First-principles data

formula & case & method & remark & resistance-area product [fΩ m²] & R̄ [%] & Landauer conductance per unit area [×10¹⁵ S/m²] \\
\hline
4 atomic planes of cubic (rock-salt) ZrN(001) sandwiched between two fcc Rh(111) electrodes & stacking sequence from the bottom, 5:3:5 surface-cell match, coherency strain at most 1.6%, relative azimuthal rotation of close-packed rows between neighbours 14° then 14°, untwinned leads of identical orientation & PBEsol + Landauer transport & the same calculation in r2SCAN missed its lab check on sharp joins of pure metals; an idealized interface & 14.9 & 97.0 & 0.06495 \\